LAK on r2SCAN geometries gives a Ga atom (neighbours O at 1.81, 1.83, 1.89 and 1.93 Å; H at 2.04 Å; nearest metal Zn at 3.13 Å; 2.04 Å from the defect) at interstitial H (charge 0; as H on metal; nearest metals Zn at 1.8 Å, Ga at 2.0 Å, Zn at 2.7 Å, In at 3.1 Å and Ga at 3.1 Å) in a-InGaZnO4 obtained at a quenching rate of 270 K ps⁻¹ (remark: a learned potential made the glass; the structure isn't a minimum in HSE06; this form is never the stable one in HSE06) a s contribution to the local spin moment in the PAW sphere of -0.008 electrons, a p contribution to the atom's net spin in its projector augmented-wave (PAW) sphere of -0.005 electrons and a net spin of d character in the atom's projector augmented-wave sphere of 0.011 electrons.

rev-vdW-DF2//r2SCAN+rVV10 gives the reaction MoCl5 → MoCl5* (between the inhibitors) at a full inhibitor layer of acetic acid (bound by AcOH → C2H3O2* + ½ H2; 6.7 per nm²), less one molecule per cell, on clean copper (111) surface (1.48 nm² surface unit cell) (remark: not checked against measurements; the inhibitors move aside, over an unknown barrier; the top may be a constrained point on the way into the layer) a ΔE‡ relative to the separated reactants of -0.50 eV.